Computed values

- Ba₅Al₅Pb [P6̄m2]: DFT-r2SCAN rms displacement along one axis at 0 K (Ba) 0.045 Å, rms displacement along one axis at 0 K (Al) 0.060 Å, rms displacement along one axis at 0 K (Pb) 0.042 Å
- La₂NiSnO₆ [P2₁/c]: r2SCAN+U rms displacement along one axis at 0 K (La) 0.034 Å, rms displacement along one axis at 0 K (Ni) 0.039 Å, rms displacement along one axis at 0 K (Sn) 0.029 Å, rms displacement along one axis at 0 K (O) 0.058 Å
- TlCu(CO3)(OH) [P63/m]: r2SCAN+rVV10 rms displacement along one axis at 0 K (Tl) 0.043 Å, rms displacement along one axis at 0 K (Cu) 0.046 Å, rms displacement along one axis at 0 K (H) 0.148 Å, rms displacement along one axis at 0 K (C) 0.055 Å, rms displacement along one axis at 0 K (O) 0.066 Å
- Ca₆Sn₂Ge [P6̄2m]: DFT-r2SCAN rms displacement along one axis at 0 K (Ca) 0.057 Å, rms displacement along one axis at 0 K (Sn) 0.043 Å, rms displacement along one axis at 0 K (Ge) 0.048 Å
- HfNiSi [Pnma]: DFT-r2SCAN rms displacement along one axis at 0 K (Hf) 0.028 Å, rms displacement along one axis at 0 K (Ni) 0.040 Å, rms displacement along one axis at 0 K (Si) 0.044 Å
- Y3ScS6 [R-3]: DFT-r2SCAN rms displacement along one axis at 0 K (Y) 0.041 Å, rms displacement along one axis at 0 K (Sc) 0.047 Å, rms displacement along one axis at 0 K (S) 0.053 Å
- RbBF4 [Pnma]: DFT-r2SCAN rms displacement along one axis at 0 K (Rb) 0.055 Å, rms displacement along one axis at 0 K (B) 0.065 Å, rms displacement along one axis at 0 K (F) 0.082 Å
- Ca4PdO6 [R-3c]: DFT-r2SCAN rms displacement along one axis at 0 K (Ca) 0.047 Å, rms displacement along one axis at 0 K (Pd) 0.029 Å, rms displacement along one axis at 0 K (O) 0.058 Å
- β-WB [Cmcm]: DFT-r2SCAN rms displacement along one axis at 0 K (W) 0.025 Å, rms displacement along one axis at 0 K (B) 0.054 Å
- ScIn2VO6 [R3]: r2SCAN+U rms displacement along one axis at 0 K (Sc) 0.040 Å, rms displacement along one axis at 0 K (In) 0.033 Å, rms displacement along one axis at 0 K (V) 0.037 Å, rms displacement along one axis at 0 K (O) 0.055 Å
- CsPr₂Ag₃Te₅ [Cmcm]: r2SCAN+rVV10 rms displacement along one axis at 0 K (Cs) 0.048 Å, rms displacement along one axis at 0 K (Ag) 0.051 Å, rms displacement along one axis at 0 K (Pr) 0.039 Å, rms displacement along one axis at 0 K (Te) 0.040 Å
- Sn₃W(PO₄)₆ [R3]: DFT-r2SCAN rms displacement along one axis at 0 K (Sn) 0.031 Å, rms displacement along one axis at 0 K (W) 0.027 Å, rms displacement along one axis at 0 K (P) 0.039 Å, rms displacement along one axis at 0 K (O) 0.061 Å
- In2(N2H6)F8·2H2O [P-1]: r2SCAN+rVV10 rms displacement along one axis at 0 K (N) 0.066 Å, rms displacement along one axis at 0 K (H) 0.131 Å, rms displacement along one axis at 0 K (In) 0.037 Å, rms displacement along one axis at 0 K (O) 0.068 Å, rms displacement along one axis at 0 K (F) 0.070 Å
- Ba₂FeUO₆ [Fm3̄m]: r2SCAN+U rms displacement along one axis at 0 K (Ba) 0.037 Å, rms displacement along one axis at 0 K (Fe) 0.038 Å, rms displacement along one axis at 0 K (U) 0.024 Å, rms displacement along one axis at 0 K (O) 0.063 Å
- Fr₃Fe₂Cl₉ [P6₃/mmc]: r2SCAN+U+rVV10 rms displacement along one axis at 0 K (Fr) 0.044 Å, rms displacement along one axis at 0 K (Fe) 0.051 Å, rms displacement along one axis at 0 K (Cl) 0.063 Å
- L10 manganese aluminum: DFT-r2SCAN rms displacement along one axis at 0 K (Mn) 0.041 Å, rms displacement along one axis at 0 K (Al) 0.049 Å
- Cs₃NiF₇ [P4/mbm]: r2SCAN+U rms displacement along one axis at 0 K (Cs) 0.049 Å, rms displacement along one axis at 0 K (Ni) 0.043 Å, rms displacement along one axis at 0 K (F) 0.073 Å
- Ba₂Ag(BO₃)₂ [C2/m]: DFT-r2SCAN rms displacement along one axis at 0 K (Ag) 0.038 Å, rms displacement along one axis at 0 K (Ba) 0.038 Å, rms displacement along one axis at 0 K (B) 0.055 Å, rms displacement along one axis at 0 K (O) 0.063 Å
- CdSiN2 [I-42d]: DFT-r2SCAN rms displacement along one axis at 0 K (Cd) 0.036 Å, rms displacement along one axis at 0 K (Si) 0.039 Å, rms displacement along one axis at 0 K (N) 0.050 Å
- TiMnRhGe [F4̄3m]: DFT-r2SCAN rms displacement along one axis at 0 K (Ti) 0.039 Å, rms displacement along one axis at 0 K (Mn) 0.037 Å, rms displacement along one axis at 0 K (Rh) 0.032 Å, rms displacement along one axis at 0 K (Ge) 0.036 Å
- KHo(CO₃)₂ [C2/c]: DFT-r2SCAN rms displacement along one axis at 0 K (K) 0.062 Å, rms displacement along one axis at 0 K (Ho) 0.032 Å, rms displacement along one axis at 0 K (C) 0.053 Å, rms displacement along one axis at 0 K (O) 0.067 Å
- Ni₂ZrSb [P6₃/mmc]: DFT-r2SCAN rms displacement along one axis at 0 K (Ni) 0.045 Å, rms displacement along one axis at 0 K (Zr) 0.036 Å, rms displacement along one axis at 0 K (Sb) 0.034 Å
- AgVP₂S₆ [P2/c]: r2SCAN+rVV10 rms displacement along one axis at 0 K (Ag) 0.063 Å, rms displacement along one axis at 0 K (V) 0.048 Å, rms displacement along one axis at 0 K (P) 0.048 Å, rms displacement along one axis at 0 K (S) 0.056 Å
- BiRh₃O₆ [Cmmm]: DFT-r2SCAN rms displacement along one axis at 0 K (Bi) 0.032 Å, rms displacement along one axis at 0 K (Rh) 0.030 Å, rms displacement along one axis at 0 K (O) 0.051 Å
- potassium bismuth tungstate [C2/c]: DFT-r2SCAN rms displacement along one axis at 0 K (K) 0.065 Å, rms displacement along one axis at 0 K (Bi) 0.033 Å, rms displacement along one axis at 0 K (W) 0.029 Å, rms displacement along one axis at 0 K (O) 0.060 Å
- beta-cadmium uranate: DFT-r2SCAN rms displacement along one axis at 0 K (Cd) 0.037 Å, rms displacement along one axis at 0 K (U) 0.027 Å, rms displacement along one axis at 0 K (O) 0.062 Å
- CsTmCoS3 [Cmcm]: r2SCAN+rVV10 rms displacement along one axis at 0 K (Cs) 0.048 Å, rms displacement along one axis at 0 K (Tm) 0.035 Å, rms displacement along one axis at 0 K (Co) 0.047 Å, rms displacement along one axis at 0 K (S) 0.052 Å
- CsCu3S2 [P-3m1]: r2SCAN+rVV10 rms displacement along one axis at 0 K (Cs) 0.050 Å, rms displacement along one axis at 0 K (Cu) 0.055 Å, rms displacement along one axis at 0 K (S) 0.057 Å
- Ag₃VSe₃S [R3m]: r2SCAN+rVV10 rms displacement along one axis at 0 K (Ag) 0.055 Å, rms displacement along one axis at 0 K (V) 0.044 Å, rms displacement along one axis at 0 K (Se) 0.049 Å, rms displacement along one axis at 0 K (S) 0.055 Å
- ScCo₂Si₂ [I4/mmm]: DFT-r2SCAN rms displacement along one axis at 0 K (Sc) 0.046 Å, rms displacement along one axis at 0 K (Co) 0.037 Å, rms displacement along one axis at 0 K (Si) 0.044 Å
- Tb₃FeAlS₇ [P6₃]: DFT-r2SCAN rms displacement along one axis at 0 K (Tb) 0.036 Å, rms displacement along one axis at 0 K (Fe) 0.051 Å, rms displacement along one axis at 0 K (Al) 0.050 Å, rms displacement along one axis at 0 K (S) 0.051 Å
- SrSiN₂ [P2₁/c]: DFT-r2SCAN rms displacement along one axis at 0 K (Sr) 0.042 Å, rms displacement along one axis at 0 K (Si) 0.041 Å, rms displacement along one axis at 0 K (N) 0.057 Å